First-principles data

Calculations on the gas-phase reaction WF → W + F with a collision-limit estimate on PBE0-D3(BJ) (remark: not checked against measurements; a ground state's spin is unsure) yield a log10 of the upper limit to the high-pressure-limit rate constant (s⁻¹) at 200 °C of -40.8, a log10 of the upper limit to the high-pressure-limit rate constant (s⁻¹) at 300 °C of -31.1 and a log10 of the upper limit to the high-pressure-limit rate constant (s⁻¹) at 400 °C of -24.3.
Calculations on the gas-phase reaction NiBr2 → NiBr + Br with a collision-limit estimate on PBE0-D3(BJ) (remark: not checked against measurements) yield a log10 of the upper limit to the high-pressure-limit rate constant (s⁻¹) at 200 °C of -18.1, a log10 of the upper limit to the high-pressure-limit rate constant (s⁻¹) at 300 °C of -12.0 and a log10 of the upper limit to the high-pressure-limit rate constant (s⁻¹) at 400 °C of -7.8.
Calculations on the gas-phase reaction MoF2Cl3 → MoFCl3 + F with a collision-limit estimate on ωB97M-V//PBE0-D3(BJ) (remark: not checked against measurements) yield a log10 of the upper limit to the high-pressure-limit rate constant (s⁻¹) at 200 °C of -19.2, a log10 of the upper limit to the high-pressure-limit rate constant (s⁻¹) at 300 °C of -12.8 and a log10 of the upper limit to the high-pressure-limit rate constant (s⁻¹) at 400 °C of -8.4.
Calculations on the gas-phase reaction [MoF5]2 → 2 MoF5 with a collision-limit estimate on r2SCAN-D4//PBE0-D3(BJ) (remark: not checked against measurements; a ground state's spin is unsure) yield a log10 of the upper limit to the high-pressure-limit rate constant (s⁻¹) at 200 °C of 7.4, a log10 of the upper limit to the high-pressure-limit rate constant (s⁻¹) at 300 °C of 9.6 and a log10 of the upper limit to the high-pressure-limit rate constant (s⁻¹) at 400 °C of 11.1.
Calculations on the gas-phase reaction SnCl2(thf) → SnCl2 + THF (thf: tetrahydrofuran) with a collision-limit estimate on CCSD(T)//PBE0-D3(BJ) (remark: not checked against measurements) yield a log10 of the upper limit to the high-pressure-limit rate constant (s⁻¹) at 200 °C of 9.1, a log10 of the upper limit to the high-pressure-limit rate constant (s⁻¹) at 300 °C of 10.7 and a log10 of the upper limit to the high-pressure-limit rate constant (s⁻¹) at 400 °C of 11.8.
Calculations on the gas-phase reaction Cu(allyl) → Cu + allyl with a collision-limit estimate on r2SCAN-D4//PBE0-D3(BJ) (remark: not checked against measurements) yield a log10 of the upper limit to the high-pressure-limit rate constant (s⁻¹) at 200 °C of -4.0, a log10 of the upper limit to the high-pressure-limit rate constant (s⁻¹) at 300 °C of -0.5 and a log10 of the upper limit to the high-pressure-limit rate constant (s⁻¹) at 400 °C of 1.9.
With a collision-limit estimate on ωB97M-V//PBE0-D3(BJ), we obtain for the gas-phase reaction Ca(NEt2)2 → Ca(NEt2) + NEt2 (remark: not checked against measurements) a log10 of the upper limit to the high-pressure-limit rate constant (s⁻¹) at 200 °C of -12.6, a log10 of the upper limit to the high-pressure-limit rate constant (s⁻¹) at 300 °C of -7.0 and a log10 of the upper limit to the high-pressure-limit rate constant (s⁻¹) at 400 °C of -3.1.
With a collision-limit estimate on r2SCAN-D4//PBE0-D3(BJ), we obtain for the gas-phase reaction GeMe3(iPr-amd) → GeMe3 + iPr-amd (iPr-amd: N,N'-diisopropylacetamidinato) (remark: not checked against measurements) a log10 of the upper limit to the high-pressure-limit rate constant (s⁻¹) at 200 °C of -11.0, a log10 of the upper limit to the high-pressure-limit rate constant (s⁻¹) at 300 °C of -5.4 and a log10 of the upper limit to the high-pressure-limit rate constant (s⁻¹) at 400 °C of -1.5.
Calculations on the gas-phase reaction AsMe2(NCO) → AsMe2 + NCO with a collision-limit estimate on ωB97M(2)//PBE0-D3(BJ) (remark: not checked against measurements) yield a log10 of the upper limit to the high-pressure-limit rate constant (s⁻¹) at 200 °C of -20.0, a log10 of the upper limit to the high-pressure-limit rate constant (s⁻¹) at 300 °C of -13.3 and a log10 of the upper limit to the high-pressure-limit rate constant (s⁻¹) at 400 °C of -8.6.
Calculations on the gas-phase reaction BMe2(SiCl3) → BMe2 + SiCl3 with a collision-limit estimate on ωB97M-V//PBE0-D3(BJ) (remark: not checked against measurements) yield a log10 of the upper limit to the high-pressure-limit rate constant (s⁻¹) at 200 °C of -23.1, a log10 of the upper limit to the high-pressure-limit rate constant (s⁻¹) at 300 °C of -15.8 and a log10 of the upper limit to the high-pressure-limit rate constant (s⁻¹) at 400 °C of -10.7.
With a collision-limit estimate on CCSD(T)//PBE0-D3(BJ), we obtain for the gas-phase reaction Sc(NCO)3 → Sc(NCO)2 + NCO (remark: not checked against measurements) a log10 of the upper limit to the high-pressure-limit rate constant (s⁻¹) at 200 °C of -38.6, a log10 of the upper limit to the high-pressure-limit rate constant (s⁻¹) at 300 °C of -28.5 and a log10 of the upper limit to the high-pressure-limit rate constant (s⁻¹) at 400 °C of -21.5.
With a collision-limit estimate on PBE0-D3(BJ), we obtain for the gas-phase reaction Ti(C5Me5)(NH2)3 → Ti(C5Me5)(NH2)2 + NH2 (remark: not checked against measurements) a log10 of the upper limit to the high-pressure-limit rate constant (s⁻¹) at 200 °C of -15.5, a log10 of the upper limit to the high-pressure-limit rate constant (s⁻¹) at 300 °C of -9.5 and a log10 of the upper limit to the high-pressure-limit rate constant (s⁻¹) at 400 °C of -5.4.
Calculations on the gas-phase reaction GaEt3(NHMe2) → GaEt3 + HNMe2 with a collision-limit estimate on ωB97M-V//PBE0-D3(BJ) (remark: not checked against measurements) yield a log10 of the upper limit to the high-pressure-limit rate constant (s⁻¹) at 200 °C of 9.3, a log10 of the upper limit to the high-pressure-limit rate constant (s⁻¹) at 300 °C of 10.9 and a log10 of the upper limit to the high-pressure-limit rate constant (s⁻¹) at 400 °C of 12.0.
With a collision-limit estimate on CCSD(T)//PBE0-D3(BJ), we obtain for the gas-phase reaction InCl3(PH3) → InCl3 + PH3 (remark: not checked against measurements) a log10 of the upper limit to the high-pressure-limit rate constant (s⁻¹) at 200 °C of 9.6, a log10 of the upper limit to the high-pressure-limit rate constant (s⁻¹) at 300 °C of 10.9 and a log10 of the upper limit to the high-pressure-limit rate constant (s⁻¹) at 400 °C of 11.8.
Calculations on the gas-phase reaction [Mg(NiPr2)2]2 → 2 Mg(NiPr2)2 with a collision-limit estimate on ωB97M-V//PBE0-D3(BJ) (remark: not checked against measurements) yield a log10 of the upper limit to the high-pressure-limit rate constant (s⁻¹) at 200 °C of 1.8, a log10 of the upper limit to the high-pressure-limit rate constant (s⁻¹) at 300 °C of 5.2 and a log10 of the upper limit to the high-pressure-limit rate constant (s⁻¹) at 400 °C of 7.6.
With a collision-limit estimate on ωB97M(2)//PBE0-D3(BJ), we obtain for the gas-phase reaction TeH(hmds) → TeH + hmds (hmds: bis(trimethylsilyl)amido) (remark: not checked against measurements; spin-orbit coupling is treated only roughly) a log10 of the upper limit to the high-pressure-limit rate constant (s⁻¹) at 200 °C of -7.6, a log10 of the upper limit to the high-pressure-limit rate constant (s⁻¹) at 300 °C of -3.0 and a log10 of the upper limit to the high-pressure-limit rate constant (s⁻¹) at 400 °C of 0.1.